DFT results

With GGA-PBEsol, we obtain for a (11-20)-oriented IrRu surface (#166) (6.7 Å film) a density of states N(E) averaged over approximately E_F ± 0.2 eV of 1.304 states/eV per atom.
With HSE, we obtain for a (001)-oriented film of PbS (about 15 Å thick, with Sn for the outermost Pb) a conduction band minimum below the vacuum level of 3.72 eV.
Calculations on Nb4C4N (#8) with GGA-PBEsol yield an enthalpy of formation of -0.32 eV atom⁻¹.
With GGA-PBEsol, we obtain for a (1 1 0)-oriented TiGeSi surface (#22) (6.3 Å film) a work function of 4.66 eV.
With GGA-PBEsol, we obtain for the (100) surface of In2AlN3 (Cmc21) (10.2 Å film) a surface energy of 1.61 J/m2.
Calculations on the (0001) face of quartz (SiO2) (#154) (10.9 Å film) with r²SCAN yield a mean NN distance of 1.589 Å, a geometric slab thickness excluding atomic radii of 10.02 Å and a closest atom–atom distance of 1.513 Å.
With GGA-PBEsol, we obtain for an iron atom occupying a vanadium lattice site (site 1 of 2) in MoVN2 (#156) (12.5% Fe) an a of 2.784 Å, a c lattice constant of 10.89 Å, an average of the 6 shortest interatomic distances from the doping site of 2.103 Å and a relative change in volume per atom of 0.020 %.
Calculations on Ni3Pd2Pt3Si4 (#6) with optB86b-vdW (remark: doubtful: it includes the strain energy of another functional's geometry) yield an enthalpy of formation of -0.58 eV atom⁻¹.
Calculations on a (1 0 0)-oriented ordered Ga0.2Al0.8Sb surface (#44) (4.4 Å film) with r²SCAN yield an ionisation energy of 5.28 eV.
With rev-vdW-DF2, we obtain for a two-dimensional structure of ordered W0.5Mo0.5Te2 (#51) (1 layer) an enthalpy of formation of -0.07 eV atom⁻¹.
With SCAN, we obtain for InGaBAlP4 (#6) an electron band mass of 0.46 m_0.
With HSE06@PBE, we obtain for a (1 1 0)-oriented ordered Mg0.5Zn0.5O surface (#123) (10.6 Å film) a conduction band minimum below the vacuum level of 2.86 eV.
With r²SCAN, we obtain for the (010) surface of ZnSiPAs (Cc) (11.6 Å film) a calculated energy band gap of 1.01 eV.
Calculations on a gallium atom occupying a silicon lattice site in GeSi2O6 (#5) (1 in 8) with RPBE yield a total spin magnetic moment of the cell of 0.999 Bohr magnetons and a largest atomic spin magnetic moment of 0.153 Bohr magnetons.
With GGA-PBE, we obtain for a (111)-oriented film of CoAl3 (about 11 Å thick) a work function of 4.25 eV.
With GGA-PBE, we obtain for a (10-10)-oriented MoZrP surface (#189) (11.9 Å film) a work function of 3.29 eV.